Calculated properties

[DFT (r2SCAN)] Cu7Ag2(101) (I4/mmm), t_film = 10.9 Å: work function φ = 4.3 eV
[rigid-ion Morse (force field)] LiNbO3-type ZnGeO3 (R3c): bulk modulus B = 236 GPa
[optB88-vdW] Sn7Ru2La3 (P2/m), neutral tin on the ruthenium site, 24 atoms per supercell, pure elements as reference (remark: doubtful: it includes the strain energy of another functional's geometry): formation energy = 2.0 eV
[DFT (r2SCAN)] Zn3TiSc2 (P4/mmm): calculated electronic band gap = 0.0 eV
[r2SCAN+D3(BJ)-ATM+SOC] Ta2W3Mo2 (C2/m), neutral Ta vacancy, 28-atom cell, from the pure elements (remark: doubtful: it includes the strain energy of another functional's geometry): formation energy = 4.1 eV
[DFT (PBEsol)] CdSrCa3O5 (Cm): calculated electronic band gap = 2.7 eV
[hybrid DFT (HSE06)] Ga9La3Mg2 (C2/m), neutral magnesium self-interstitial, 28-site supercell: density of states within about 0.4 eV of the Fermi energy = 0.252 states/eV per atom
[DFT-LDA] AlAu2Pd2 (I4/mmm): enthalpy of formation = -0.5 eV per atom
[DFT (r2SCAN)] Al2Ga3As3Sb2 (Cm) (remark: doubtful): effective mass of electrons = 0.08 mₑ
[hybrid DFT (HSE06)] Ga3NiLa (I4mm), gallium-site tin (6-fold site), 1 out of 15: density of states within about 0.4 eV of the Fermi energy = 0.349 states/eV per atom
[DFT-LDA] HgAgRbSe2 (C2/m) (remark: doubtful: it includes the strain energy of another functional's geometry): enthalpy of formation = -0.5 eV per atom
[DFT (PBEsol)] ZrHf2SiC4 (P3m1), silicon-site indium, 1 out of 4 (remark: doubtful): energy of substitution = 1.6 eV
[DFT (PBEsol)] Fe3O4 (I41/amd), In substituting for Fe (6-fold site), 1 in 12 (remark: doubtful: the cells may be in different spin or electronic states, so their differences needn't come from the stated change): density of states within about 0.4 eV of the Fermi energy = 0.782 states/eV per atom, spin polarisation in the vicinity of the Fermi level = -48.58 %, net magnetic moment of the simulation cell (spin only) = 42.61 μB, maximum atom-resolved spin moment = 3.721 μB
[GAM] GaAl2In3As3Sb3 (P31m): isotropic aggregate V_P = 4.000 km/s, transverse elastic wave velocity in the polycrystal = 2.349 km/s, Debye temperature from elastic wave velocities = 246.7 K
[PET-OMat-S (machine-learned potential)] Yb5Si3 (P6_3/mcm) (remark: without LO-TO splitting): highest optical phonon frequency at Γ = 297 1/cm
[DFT (r2SCAN)] Pu2O2ICl (P4mm) (remark: doubtful: the cell isn't fully relaxed): density of states within about 0.4 eV of the Fermi energy = 1.107 states/eV per atom, spin polarisation in the vicinity of the Fermi level = 100 %, maximum atom-resolved spin moment = 4.431 μB, enthalpy of mixing ΔH_mix from the P4/nmm end members PuOCl and PuOI = 48.09 meV/atom
[hybrid DFT (HSE06)] Sn3In2Ba3 (Cmcm), tin-site cadmium (9-fold site), doped with 16.7% cadmium: density of states within about 0.4 eV of the Fermi energy = 0.332 states/eV per atom
[hybrid DFT (HSE06)] ScInCrWO8 (P3m1): theoretical density = 4.042 g/cm^3, ⟨d_NN⟩ = 1.822 Å, unit cell dimension a = 5.712 Å, c-axis lattice parameter = 7.614 Å, mean interatomic distance between chromium and its 4 nearest neighbouring atoms = 1.636 Å
[optB86b-vdW] Ni5TiSi (P4/mmm), nickel-site silver (12-fold site), 1 out of 20: density of states within about 0.4 eV of the Fermi energy = 0.584 states/eV per atom
[DFT (r2SCAN)] SnNiZr4 (P4/mcc), neutral vacancy on the nickel sublattice, 24-site supercell: density of states within about 0.4 eV of the Fermi energy = 1.099 states/eV per atom
[hybrid DFT (HSE06)] AgAu2SrGe, (010)-oriented film, t_film ≈ 9 Å, surface ∥ parent {100}_tet, Sn replacing the outermost Ge: calculated electronic band gap = 0.0 eV
[DFT (r2SCAN)] Pd2Pt5Fe5(100) (C2/m), t_film = 6.0 Å: work function φ = 4.7 eV
[hybrid DFT (HSE06)] Al2CuNiRu2 (P4mm), neutral vacancy on the ruthenium sublattice (next to 8 Al, 1 Ni and 5 Ru), 24-site supercell: density of states within about 0.4 eV of the Fermi energy = 0.583 states/eV per atom
[TM] LaOH (F-43m), neutral vacancy on the oxygen sublattice, 24 atoms per supercell, pure elements as reference: formation energy = 6.4 eV